Computed values

* hexagonal Fe6HfGe6 (P6/mmm), transition: Néel: r2SCAN disordered spins T_N^MFA (disordered-spin method) 1867 K